Calculated properties

PBEsol+U+V gives layered LiFeO2 (space group R-3m, No. 166) (element: Fe) a mean U by linear response of 5.54 eV, a mean V to the ligands by linear response of 0.84 eV and a d share of the valence-band top by PBEsol+U+V of 14 %.
PBEsol+U+V gives CoMoCl6 (space group C2, No. 5) (element: Mo) a mean U by linear response of 3.44 eV, a mean V to the ligands by linear response of 0.28 eV and a d share of the valence-band top by PBEsol+U+V of 36 %.
PBEsol+U+V gives NiPt3O6 (space group Cmmm) (element: Ni) a mean U by linear response of 7.66 eV, a mean V to the ligands by linear response of 0.65 eV and a d share of the valence-band top by PBEsol+U+V of 74 %.
PBEsol+U+V predicts that alpha-AgF2 (element: Ag) has a mean U by linear response of 6.81 eV, a mean V to the ligands by linear response of 1.03 eV and a d share of the valence-band top by PBEsol+U+V of 25 %.
PBEsol+U+V gives α-NaFeO2 (element: Fe) a mean U by linear response of 5.56 eV, a mean V to the ligands by linear response of 0.84 eV and a d share of the valence-band top by PBEsol+U+V of 14 %.
PBEsol+U+V predicts that Ba4CaTc3O12 (space group R-3m, No. 166) (element: Tc) has a mean U by linear response of 4.79 eV, a mean V to the ligands by linear response of 1.19 eV and a d share of the valence-band top by PBEsol+U+V of 33 %.
PBEsol+U+V gives KFeO2 (space group P212121, No. 19) (element: Fe) a mean U by linear response of 6.40 eV, a mean V to the ligands by linear response of 1.60 eV and a d share of the valence-band top by PBEsol+U+V of 13 %.
PBEsol+U+V gives LiNiVO4 (space group Imma) (element: Ni) a mean U by linear response of 8.30 eV, a mean V to the ligands by linear response of 1.04 eV and a d share of the valence-band top by PBEsol+U+V of 12 %.
PBEsol+U+V gives Mn2Fe3VO8 (space group C2/m, No. 12) (element: Mn) a mean U by linear response of 7.01 eV, a mean V to the ligands by linear response of 0.89 eV and a d share of the valence-band top by PBEsol+U+V of 32 %.
PBEsol+U+V gives CoAl2O4 spinel (element: Co) a mean U by linear response of 7.56 eV, a mean V to the ligands by linear response of 1.21 eV and a d share of the valence-band top by PBEsol+U+V of 14 %.
PBEsol+U+V gives Sm2CuFeO6 (space group P21/c, No. 14) (element: Fe) a mean U by linear response of 6.68 eV, a mean V to the ligands by linear response of 1.05 eV and a d share of the valence-band top by PBEsol+U+V of 13 %.
PBEsol+U+V predicts that Li4Fe3F12 (space group P1, No. 1) (element: Fe) has a mean U by linear response of 5.50 eV, a mean V to the ligands by linear response of 1.15 eV and a d share of the valence-band top by PBEsol+U+V of 79 %.